γ-Mg2SiO4, -3.6% biaxial strain in the (001) plane by r2SCAN meta-GGA -> static dielectric constant 7.3; vs measured: unstrained Mg2SiO4 (forsterite, Pnma): static permittivity 6.22 (298 K, at 1 MHz)
La2CoSn [R3m] by r2SCAN meta-GGA -> density of states within about 0.2 eV of the Fermi level 0.899 states/eV per atom, mean Fermi velocity 2.343 10⁵ m/s
NaHgSbS4 [I-4] by mTASK -> electron effective mass 0.96 electron masses
Al3BP3As [Pmm2] by GGA-PBEsol -> shear modulus (Hill average) 53.68 GPa, Young's modulus (Hill average) 135.0 GPa, Poisson's ratio (Hill average) 0.258, Vickers hardness (empirical estimate) 8.106 GPa, longitudinal speed of sound in a polycrystal 7.507 km/s
ordered In0.6Al0.4N [I-4m2] by HSE06 hybrid DFT -> computed band gap 1.55 eV; vs measured: In0.6Al0.4N (alloy, P63mc): optical gap 2.3 eV (film, 298 K, apparent gap, high residual carrier concentration, optical transmittance)
KScS2 [P-3m1] by PET-MAD-S 1.6+D3(BJ) (machine-learned potential) -> lowest optical phonon at the zone centre (negative if imaginary) 106.5 cm⁻¹
MgTiN2 [R-3m], +1% biaxial strain in the (0001) plane by GGA-PBEsol -> energy relative to the unstrained cell 3.115 meV/atom, mean in-plane stress, positive in tension 5.361 GPa
K3Mg2BiO6 [C2/m] by TM (remark: doubtful: it includes the strain energy of another functional's geometry) -> formation energy -1.87 eV per atom
half-Heusler HfPtGe [F-43m], +2.4% biaxial strain in the (111) plane by r2SCAN meta-GGA -> energy relative to the unstrained cell 19.88 meV/atom, mean in-plane stress, positive in tension 6.795 GPa
Cu5Al3 [Cmmm] by rVV10 -> density of states within about 0.2 eV of the Fermi level 0.226 states/eV per atom
Ba2Ag2SeTeF2 [P4mm], +3% biaxial strain in the (100) plane by r2SCAN+D3(BJ)-ATM -> volume 24.3 Å³ per atom
MoAlSi [Fdd2] by PET-OMAD-S (machine-learned potential) -> shear modulus (Hill average) 114.9 GPa, Young's modulus (Hill average) 282.1 GPa, Poisson's ratio (Hill average) 0.227, longitudinal speed of sound in a polycrystal 7.390 km/s, transverse speed of sound in a polycrystal 4.390 km/s, elastic Debye temperature 600.2 K
IrCu3 [P6_3/mmc] by GGA-PBEsol -> lowest optical phonon at the zone centre (negative if imaginary) 59.98 cm⁻¹, resistivity from phonons at 300 K (in the basal plane) 16.69 μΩ cm, resistivity from phonons at 300 K (along c) 17.55 μΩ cm, electron-phonon coupling constant λ 0.262, electrons' mean free path at 300 K 5.880 nm
Sn2TiSe4S2 [C2/m] by r2SCAN+D3(BJ) (remark: without LO-TO splitting) -> highest zone-center phonon 325 cm⁻¹
CuAu-ordered CuInS2 [P-4m2], +3% biaxial strain in the (110) plane, other dimensions held by GGA-PBEsol -> energy relative to the unstrained cell 17.55 meV/atom, mean in-plane stress, positive in tension 4.229 GPa
ordered CdSe0.75Te0.25 [P3m1] by HSE06 hybrid DFT -> computed band gap 0.96 eV